- IrAl (space group Pm-3m), stoichiometric crystal: PBEsol + transition-state theory with r2SCAN vibrations (remark: the same calculation in r2SCAN missed its lab check on diffusion in compounds; pairs of vacancies form at almost no cost in this crystal; a lower path may exist) Arrhenius activation energy at 300 °C of the net-transport (not tracer) diffusivity of whole formula units 3.34 eV, log10 of the net-transport (not tracer) diffusivity of whole formula units in cm²/s at 100 °C -47.7, log10 of the net-transport (not tracer) diffusivity of whole formula units in cm²/s at 300 °C -32.0, log10 of the net-transport (not tracer) diffusivity of whole formula units in cm²/s at 400 °C -27.6, prefactor of the net-transport (not tracer) diffusivity of whole formula units 0.002 cm²/s
- tetragonal molybdenum disilicide (space group I4/mmm, no. 139), Mo excess of 0.2 at.%: RPBE + transition-state theory with r2SCAN vibrations (remark: the same calculation in r2SCAN missed its lab check on diffusion in compounds; a lower path may exist; may not be converged with the cell's size) Arrhenius activation energy at 300 °C of the net-transport (not tracer) diffusivity of whole formula units (along c) 2.92 eV, log10 of the net-transport (not tracer) diffusivity of whole formula units in cm²/s at 100 °C (along c) -42.7, log10 of the net-transport (not tracer) diffusivity of whole formula units in cm²/s at 300 °C (along c) -28.9, log10 of the net-transport (not tracer) diffusivity of whole formula units in cm²/s at 400 °C (along c) -25.1